Computed values

compound  space group  system  theory  remark  result
BeCsSbSe3  P2_1/c  -  HSE06  -  calculated band gap 2.85 eV
MgTiN2  P2/c  temperature: 300  HSE06  -  lattice thermal conductivity along c at 300 K by the Boltzmann equation in HSE06 8.15 W/(m K)
Zr3Ta2C5  R-3m  -  the Boltzmann equation for a metal (r2SCAN, scaled by Ziman's formula, with PBEsol's spin-orbit correction)  -  phonon-limited resistivity at 77 K by Ziman's formula in r2SCAN, with any correction for spin-orbit coupling 2.51 μΩ cm
lithium lutetium oxide LiLuO2  I4_1/amd  -  HSE06  -  calculated least direct gap 5.90 eV
Hf4N3  R-3m  -  isotropic Eliashberg theory in r2SCAN  -  superconducting temperature by isotropic Eliashberg theory in r2SCAN 2.8 K
aluminum boride AlB  R-3m  -  r2SCAN  -  energy of formation 0.00 eV per atom
ZnSr2GeSi2  Pmm2  spin-orbit: if heavy  isotropic Eliashberg theory in r2SCAN  -  superconducting temperature by isotropic Eliashberg theory 1.6 K
tantalum rhenium boride Ta2ReB2  P4/mbm  (201) facet  r2SCAN  -  work function 4.70 eV
SbAsSe3  Pnma  -  HSE06+D3  -  energy of formation -0.18 eV per atom
Al4CO4 (aluminum tetraoxycarbide)  Cmc2_1  -  Boltzmann equation in r2SCAN  -  share of the lattice thermal conductivity that is tunnelling between modes at 300 K by the Boltzmann equation in r2SCAN 0.55 %; ratio of the best direction's lattice thermal conductivity to the worst's at 300 K by the Boltzmann equation in r2SCAN 1.61; lattice thermal conductivity in its worst direction at 300 K by the Boltzmann equation in r2SCAN 37.05 W/(m K); mean width of the phonons, as a share of their frequency, at 300 K by the Boltzmann equation in r2SCAN 0.39 %; mean lattice thermal conductivity in r2SCAN at 300 K 47.69 W/(m K)
Ga4Se3S  P6_3mc  -  r2SCAN  -  electronic permittivity 6.54
barium iron oxide Ba2FeO4  P2_1/c  -  r2SCAN  -  bulk modulus 66 GPa
MgCd2Se2S  Cmc21  -  ensemble Monte Carlo (on r2SCAN's valleys corrected by HSE06)  -  fall of the electrons' velocity between the field of its maximum and twice that field 31 %; maximum drift velocity of electrons 1.74 10⁷ cm/s; field at which electrons reach 90% of their maximum velocity 46 kV/cm; electron mobility along the field by Monte Carlo 420 cm²/(V s); field at the electrons' peak velocity 58 kV/cm; mean energy of electrons at 100 kV/cm 0.961 eV
CrO2 (chromium dioxide)  Pnma  -  Boltzmann equation in the hybrid HSE06  without scattering by spins  ratio of the best direction's lattice thermal conductivity to the worst's at 300 K by the Boltzmann equation in HSE06 2.69; lattice thermal conductivity in its worst direction at 300 K by the Boltzmann equation in HSE06 15.04 W/(m K); mean lattice thermal conductivity in HSE06 at 300 K 24.47 W/(m K)
Li2GeO3  Cmc21  -  HSE06  -  lattice thermal conductivity along a at 300 K by the Boltzmann equation in HSE06 7.86 W/(m K); lattice thermal conductivity along b at 300 K by the Boltzmann equation in HSE06 9.91 W/(m K); lattice thermal conductivity along c at 300 K by the Boltzmann equation in HSE06 14.12 W/(m K); free path beyond which half of the heat is carried at 300 K by the Boltzmann equation in HSE06 47.5 nm; mean lattice thermal conductivity with one isotope of each element at 300 K by the Boltzmann equation in HSE06 10.85 W/(m K); share of the heat-carrying phonons' scattering that is by four-phonon collisions at 300 K by the Boltzmann equation in HSE06 7.4 %
gallium aluminum telluride Ga2AlTe3  C2/m  temperature: 600, bands: hse06, carriers: holes, doping: 19  phonons at Γ and the response to a field (r2SCAN)  -  static permittivity, as AMSET was given it 9.2; polar phonon's effective energy 24 meV
Mg2Si2As3P  C2  -  r2SCAN+rVV10  -  net moment 0.00 μB per atom
In8SiO14  Pmc21  (101) surface  r2SCAN  -  surface energy 0.85 J/m²
Al2MoO6  P42/mnm  -  HSE06  -  lattice thermal conductivity along a at 300 K by the Boltzmann equation in HSE06 10.40 W/(m K); lattice thermal conductivity along b at 300 K by the Boltzmann equation in HSE06 10.40 W/(m K); lattice thermal conductivity along c at 300 K by the Boltzmann equation in HSE06 8.50 W/(m K); free path beyond which half of the heat is carried at 300 K by the Boltzmann equation in HSE06 26.3 nm; mean lattice thermal conductivity with one isotope of each element at 300 K by the Boltzmann equation in HSE06 9.92 W/(m K); share of the heat-carrying phonons' scattering that is by four-phonon collisions at 300 K by the Boltzmann equation in HSE06 7.1 %
ZrCoH3 (zirconium cobalt hydride)  Cmcm  -  r2SCAN  -  shear modulus 84 GPa; Young's modulus 212 GPa
CrB-type AlHf  Cmcm  -  r2SCAN  -  ratio of the second-greatest to the greatest of the three principal plasma energies 0.58; share of sunlight that a flat surface absorbs 46 %; transmittance of daylight through a film 10 nm thick 27 %; plasmonic quality −ε1/ε2 at 250 nm 0.14; reflectance at 250 nm 47 %; contrast of the reflectance between polarisations at 250 nm 15 points
titanium manganese germanide Ti2Mn3Ge  P6_3/mmc  -  r2SCAN, from the optical spectrum  -  plasma energy of the free electrons 2.24 eV
strontium indium oxide SrIn12O19  P6_3/mmc  -  HSE06  -  calculated least direct gap 1.88 eV
Mg-Au-In compound Mg7Au2In  I4/mmm  -  the bands' velocities (r2SCAN, with PBEsol's spin-orbit correction)  -  plasma energy in r2SCAN 5.81 eV